Simulation summary

When Y12Pd5In intermetallic in #71 is calculated with r2SCAN, the net spin moment is 0.00 μB/atom.
When Ba2SrWO6 in C2/m is calculated with r²SCAN+rVV10, the net spin moment is 0.00 μB/atom.
When Y3IrO in Cmcm is calculated with r²SCAN+rVV10, the net spin moment is 0.00 μB/atom.
We ran r2SCAN on barium plutonate in #221 and found that its net spin moment is 0.00 μB/atom.
When Sc5TiN6 (scandium titanium nitride) in #12 is calculated with r²SCANh, the net spin moment is 0.00 μB/atom.
We ran r2SCAN on scandium chloride in #162 and found that its net spin moment is 0.00 μB/atom.
When Sr3GeS4 in #160 is calculated with r²SCAN+rVV10, the net spin moment is 0.00 μB/atom.
When Y5Ge2O12 in #12 is calculated with r2SCAN, the net spin moment is 0.05 μB/atom.
We ran r2SCAN on silver bismuth tungstate in #12 and found that its net spin moment is 0.00 μB/atom.
We ran r2SCAN on Co4GeO8 in #216 and found that its net spin moment is 0.00 μB/atom.
We ran r2SCAN on K5GeAs3 in Pnma and found that its net spin moment is 0.00 μB/atom.
We ran r2SCAN on Ca3Bi2Ge3O12 in #230 and found that its net spin moment is 0.00 μB/atom.
When BaAl11 in I41/amd is calculated with r2SCAN, the net spin moment is 0.00 μB/atom.
When Sc3As2Se in #164 is calculated with r²SCAN+rVV10, the net spin moment is 0.00 μB/atom.
When Y2Fe17C2 (yttrium iron carbide) in #12 is calculated with r2SCAN, the net spin moment is 2.00 μB/atom.
We ran r2SCAN on Ca2YSbO6 in #148 and found that its net spin moment is 0.00 μB/atom.